We ran r2SCAN, from the optical spectrum on orthorhombic VMo₂SiC (space group No. 63) and found that its intraband plasma energy ħω_p is 4.07 eV.
When Na3Li2Bi4 (space group I4/mmm) (wavelength: 633, thickness: 10) is calculated with PBE, from the optical spectrum, the intraband plasma energy ħω_p is 6.39 eV.
We ran r2SCAN, from the optical spectrum on orthorhombic BaRhPd (space group No. 74) and found that its intraband plasma energy ħω_p is 3.71 eV.
We ran r2SCAN, from the optical spectrum on Zr3Cu4Si2 (space group P-62m) and found that its intraband plasma energy ħω_p is 2.12 eV.
We ran r2SCAN+rVV10, from the optical spectrum on Tl3Te4Br (space group P4/mmm) and found that its intraband plasma energy ħω_p is 6.10 eV.
When cubic palladium monogermanide (space group No. 221) is calculated with r2SCAN, from the optical spectrum, the intraband plasma energy ħω_p is 7.93 eV.
We ran PBEsol, from the optical spectrum on tetragonal ScTiN₂ (space group No. 141) (wavelength: 555, thickness: 200) and found that its intraband plasma energy ħω_p is 5.63 eV.
When tetragonal HfRh₂Pd (space group No. 123) (wavelength: 633, thickness: 10) is calculated with PBEsol, from the optical spectrum, the intraband plasma energy ħω_p is 5.40 eV.
When orthorhombic Li₂ZnGe₃ (space group No. 31) is calculated with r2SCAN, from the optical spectrum, the intraband plasma energy ħω_p is 1.65 eV.
We ran r2SCAN+rVV10, from the optical spectrum on orthorhombic yttrium tritelluride (space group No. 63) and found that its intraband plasma energy ħω_p is 5.96 eV.
We ran r2SCAN, from the optical spectrum on orthorhombic silver monoxide (space group No. 66) and found that its intraband plasma energy ħω_p is 2.97 eV.
When LiPt2Al4 (space group R-3m) is calculated with r2SCAN, from the optical spectrum, the intraband plasma energy ħω_p is 7.59 eV.
We ran r2SCAN, from the optical spectrum on Ca4Ga3Si5 (space group Pmm2) and found that its intraband plasma energy ħω_p is 4.10 eV.
We ran r2SCAN+rVV10, from the optical spectrum on rhombohedral Lu₂Cd₃Sn₃ (space group No. 166) and found that its intraband plasma energy ħω_p is 5.41 eV.
We ran r2SCAN, from the optical spectrum on tetragonal Na₇Pd₄As (space group No. 123) and found that its intraband plasma energy ħω_p is 4.34 eV.
When tetragonal Cs₂Bi₂O₅ (space group No. 123) is calculated with r2SCAN, from the optical spectrum, the intraband plasma energy ħω_p is 3.91 eV.